First-principles data

When perovskite SrTiO3 with 1 Y for Ti and 1 F for O in 8 formula units (lowest arrangement found, stress-free, space group P1, pseudocubic axes a ≤ b ≤ c) is calculated with DFT-PBEsol (remark: the same calculation in PBEsol on the r2SCAN+rVV10 structure missed its lab check), the optical permittivity along a is 5.46, the optical permittivity along b is 5.41 and the optical permittivity along c is 5.16. We ran PBEsol ΔSCF on r²SCAN+rVV10 geometries on a surface Al atom (bonded to 6 Ru and 2 Al, and to F of the adsorbate; 0.1 Å above the adsorbate-free surface's top heavy atom; one of 2 alike) beside intact adsorbed MoF6 on bare (110) face of RuAl (adsorption density 1.00 nm⁻²) (remark: its lab check passed, but had no case like this; partly dissociated, with a bond stretched by over 18%; at best metastable, as a reacted form is lower) and found that its core-level Al 2p3/2 binding-energy shift (relative to the substrate's own line) is 0.74 eV. When a Zn atom (bonded to 4 O; 3.15 Å from the defect) (the higher in coupling of 2 such) at interstitial H (charge +1; as a hydroxyl; nearest metals Ga at 2.4 Å, Zn at 2.4 Å, Zn at 2.6 Å, Zn at 2.9 Å and Zn at 3.2 Å) in amorphous InGaZnO4 generated with a cooling rate of 270 K/ps is calculated with HSE06 on r²SCAN geometries (remark: such values missed their lab check; a learned potential made the glass), the quadrupole coupling C_Q of ⁶⁷Zn is 18.5 MHz. We ran RPBE on r²SCAN+rVV10 geometries on ferroelectric orthorhombic (Pca2_1) HfO2(111) sandwiched between short-circuited Si-terminated CoSi2(111) electrodes (thickness = 6 cation planes, misfit strain applied to the fluorite-type CoSi2 electrodes, abrupt interfaces and a single domain assumed, polarization w.r.t. nonpolar cubic fluorite) (remark: the same calculation in HSE06 missed its lab check; the electrode is strained by up to 5.3%) and found that its electron barrier (interface that the polarization points away from) is 1.64 eV, its electron barrier (interface that the polarization points toward) is 1.93 eV, its hole barrier (interface that the polarization points away from) is 2.92 eV and its hole barrier (interface that the polarization points toward) is 2.63 eV. We ran scalar-relativistic PBE0 on the isolated neutral He–Cd diatomic system (lowest-energy state found, zero impact parameter, as a function of c.m. collision energy) (remark: not checked against measurements) and found that its distance of closest approach (at 1000 eV) is 0.2784 Å and its distance of closest approach (at 3000 eV) is 0.157 Å. We ran r²SCAN+rVV10 on the etch step Cl2(g) → 2 Cl (each on 3 Ti) (Cl2 breaking its Cl-Cl bond) on pristine Ti(0001) surface (cell area 1.19 nm²) (remark: r2SCAN+rVV10's magnetism here may be an artefact) and found that its zero-point correction to the reaction energy (from the separated reactants to the product) is 0.03 eV. When the reaction [C2H5O]* + Hf(MeCp)2Me(OMe) → Me* + [C2H5O]Hf(MeCp)2(OMe) (Hf(MeCp)2Me(OMe) = methoxo(methyl)bis(methylcyclopentadienyl)hafnium) at a full inhibitor layer of ethanol (bound by EtOH → C2H5O* + ½ H2; 5.7 per nm²), less one molecule per cell, on bare Ru(0001) (1.57 nm² cell, gas at 10 Pa) is calculated with transition-state theory on optB88-vdW//r²SCAN+rVV10 (remark: not checked against measurements; an unconfirmed saddle; with estimated vibrations), the log10 of the rate constant of the reaction from the adsorbed state in s⁻¹ (250 °C) is -2.6. When a vacuum-separated HfO2 (100) slab containing 8 cation planes and constructed from the tetragonal structure (space group P42/nmc) (indexed with a = 3.6 Å, b = 3.6 Å, c = 5.2 Å, O adatoms in a peroxo configuration, 1 per 37 Å² cell on each face) is calculated with r²SCAN+rVV10 (remark: not checked against measurements; it may have no barrier to the lower form; only metastable; the k-mesh can miss a band edge), the ionisation energy (mean of both faces) is 6.41 eV, the electron affinity (mean of both faces) is 2.35 eV and the calculated band gap (counting any surface states) is 4.1 eV. We ran LAK with a full core hole on r²SCAN geometries on an O atom (neighbours Zn at 1.94 Å (which has 4 O), Zn at 1.97 Å (4 O), In at 2.13 Å (6 O); 2.43 Å from the defect) at an O vacancy (charge +2; the missing O was bonded to 4 In; nearest metals In at 2.1 Å, In at 2.3 Å, In at 2.3 Å, In at 2.6 Å and Zn at 3.0 Å) in amorphous ternary oxide containing indium and zinc in a mole ratio of 1 to 1 (remark: such values missed their lab check; a learned potential made the glass) and found that its shift of the onset of the O K-edge absorption (relative to the same atom without the defect) is -0.62 eV and its shift of the centroid of the O K-edge absorption (relative to the same atom without the defect) is -0.16 eV. We ran HSE06-D3//r²SCAN+rVV10 on Si2H6 on the silanol-free α-quartz SiO2(0001) surface terminated by Si–O–Si bridges (adsorbed without dissociation, 0.70/nm²) (remark: not checked against measurements) and found that its adsorption energy (negative if bound) is -0.35 eV. We ran CCSD(T)//ωB97X-D3(BJ) on the gas-phase dissociation Te(OH)(OEt) → Te(OEt) + OH (remark: not checked against measurements) and found that its bond dissociation energy at 0 K is 2.91 eV. When an O atom (bonded to 2 Ga and 1 Zn at 1.83 to 1.98 Å) (the higher in coupling of 2 such) in amorphous ternary oxide containing gallium and zinc in a mole ratio of 1 to 1 (quenched sample no. 1, free of defects) is calculated with LAK on r²SCAN geometries (remark: such values missed their lab check; a learned potential made the glass), the quadrupole coupling C_Q of ¹⁷O is 5.34 MHz. We ran DFT (LDA) on 4H hexagonal BiScO3 (stress-free) (remark: not checked against measurements; the 4H hexagonal cell's phonons weren't tested) and found that its energy relative to the perovskite phase is 378.7 meV per formula unit. When the reaction [CHO2]* + MoCl5 → Cl* + [CHO2]MoCl4* at a full inhibitor layer of HCOOH (bound by HCOOH → CHO2* + ½ H2; 7.4 per nm²), less one molecule per cell, on pristine W(110) (supercell area of 1.48 nm²) is calculated with r²SCAN+rVV10, the Bader charge of the reacting W atom at the transition state is 0.31 e, the Bader charge of the reacting O atom at the transition state is -1.21 e, the Bader charge of the reacting Mo atom at the transition state is 1.95 e and the Bader charge of the reacting Cl atom at the transition state is -0.55 e. We ran HSE06 ΔSCF on r²SCAN+rVV10 geometries on a Si atom (in SiH3; bonded to 3 H, and to 2 Zr of the surface) of reacted Si2H6 (split into SiH3 (on O) and SiH3 (on Zr)) on clean monoclinic ZrO2(-111) slab (adsorption density 0.75 nm⁻²) (remark: not checked against measurements; other products may be lower) and found that its core-level Si 2p3/2 binding-energy shift (relative to Si bonded to 3 H and Si in gaseous Si2H6) is -2.32 eV. We ran r²SCAN+rVV10 on orthorhombic Pca21 HfO2 in which Al atoms clustered next to one another take 12.5% of the metal sites and 3.12% of the O atoms are removed to balance the charge (uniform P → −P switching, polar ↔ spacer layer conversion, unstressed Hf28Al4O62 cell) (remark: this method missed its lab check; real films switch at far lower fields) and found that its intrinsic coercive field from the path's steepest slope (forward) is 13.5 MV/cm and its intrinsic coercive field from the path's steepest slope (backward) is 12.8 MV/cm. We ran B2GP-PLYP-D3(BJ)//ωB97X-D3(BJ) on gaseous WSCl (name: chlorosulfidotungsten) (remark: not checked against measurements; spin-contaminated) and found that its vertical ionization energy is 9.00 eV and its adiabatic ionization energy is 8.15 eV. When adsorbed CH2NH2 on Al/Ir-terminated IrAl(110) is calculated with rev-vdW-DF2, the shortest bond from adsorbate C to surface Ir is 2.15 Å, the shortest bond from adsorbate N to surface Al is 2.02 Å, the C-H bond length within the adsorbate is 1.10 Å, the C-N bond length within the adsorbate is 1.51 Å and the N-H bond length within the adsorbate is 1.03 Å. We ran r²SCAN with HSE06 band edges on Fe on Ge's site in alpha-quartz GeO2 (P3121) (remark: this method missed its lab check on levels) and found that its zero phonon line (hole capture at charge -1) is 2.92 eV, its relaxation energy (hole capture at charge -1) is 0.99 eV, its mean phonon energy (hole capture at charge -1) is 70 meV, its lower bound on the Huang Rhys factor (hole capture at charge -1) is 14.1, its classical barrier to nonradiative capture (hole capture at charge -1) is 0.95 eV and its emission width at 300 K (hole capture at charge -1) is 0.66 eV. When Ru diffusing by the vacancy mechanism in tungsten disilicide (WSi2) (I4/mmm) (substituting for W, as a complex with a vacant W site) is calculated with RPBE on r²SCAN geometries (remark: the same calculation in r2SCAN missed its lab check; may not be converged with the cell's size; an upper bound), the activation energy of diffusion at a fixed vacancy concentration is 6.19 eV. We ran optB88-vdW//rev-vdW-DF2 on Rh5Si3 (Pbam) (remark: not checked against measurements) and found that its harmonic free energy of formation at 200 °C is -0.671 eV/atom, its harmonic free energy of formation at 300 °C is -0.674 eV/atom and its harmonic free energy of formation at 400 °C is -0.676 eV/atom. We ran r²SCAN on r²SCAN+rVV10 geometries on a surface Al atom (bonded to 3 O, and to F of the adsorbate; 0.2 Å above the adsorbate-free surface's top heavy atom) beside intact adsorbed CF4 on bare α-Al2O3(0001) (coverage 0.73 per nm²) and found that its Bader charge of Al (ground state) is 2.47 e and its Bader charge of Al (with the core hole, counting its charge) is 2.95 e. We ran optB86b-vdW on r²SCAN geometries on Cu diffusing by the vacancy mechanism in zirconium (Zr) (P6_3/mmc) (substituting for Zr, as a complex with a vacant Zr site) (remark: the same calculation in r2SCAN missed its lab check on differences between solutes) and found that its activation energy of diffusion with equilibrium vacancies is 2.91 eV and its activation energy of diffusion at a fixed vacancy concentration is 0.75 eV. We ran ωB97X-D3(BJ) on gaseous ReOF3⁺ (doublet, cation of: trifluorooxorhenium) and found that its largest F-Re-O angle is 121 degrees.